Calculated properties

Within DFT-PBEsol, hexagonal CuCNS in P6<sub>3</sub>mc is found to have an E<sub>f</sub> of 0.14 eV per atom.

Within mBEEF, monoclinic NbMoAs<sub>2</sub> in C2 ((3,3) superlattice) is found to have a near-Fermi-level density of states (DOS, window half-width ≈ 0.4 eV) of 0.501 states/eV per atom.

tetragonal MnCoFe<sub>2</sub> in P4/mmm ((3,3) superlattice) was studied in DFT-PBEsol, where its E<sub>f</sub> equals 0.04 eV per atom.

monoclinic ordered Sc<sub>0.5</sub>In<sub>0.25</sub>Al<sub>0.25</sub>N in Pm was studied in LAK, where its median optical transition energy E<sub>med</sub> equals 6.559 eV.

Within r²SCAN+rVV10, monoclinic Pb3SnSeSTe2 in Pm (2/2 superlattice) (remark: doubtful: it includes the strain energy of another functional's geometry) is found to have an E<sub>f</sub> of -0.52 eV per atom.

Within DFT-PBEsol, rhombohedral ordered Sn<sub>0.5</sub>Ge<sub>0.5</sub>Se<sub>0.5</sub>Te<sub>0.5</sub> in R3m is found to have an E<sub>f</sub> of -0.26 eV per atom.

Within BLYP, La2SeSF2 in P4mm (1 + 1 superlattice) is found to have a calculated E<sub>gap</sub> of 1.48 eV.

Within DFT-HSE06, tetragonal SrGeN in P4/nmm is found to have a near-Fermi-level density of states (DOS, window half-width ≈ 0.4 eV) of 0.162 states/eV per atom, a Voigt–Reuss–Hill shear modulus of 31.31 GPa, a Young's modulus (Voigt–Reuss–Hill average) of 81.75 GPa, a second-order elastic constant C<sub>11</sub> of 91.04 GPa, a second-order elastic constant C<sub>12</sub> of 57.66 GPa and a second-order elastic constant C<sub>13</sub> of 29.79 GPa.